- H-terminated 4H-SiC(0001), reaction H* + H* → H2(g) (recombinative desorption) at two neighbouring top atoms (Si-H and Si-H), in-plane supercell area 0.98 nm²: rev-vdW-DF2//r²SCAN+rVV10 (remark: not checked against measurements; a structure isn't fully relaxed; its electronic state is in doubt) reaction energy to the adsorbed products, before desorption 3.09 eV, energy required to desorb the gaseous product 0.04 eV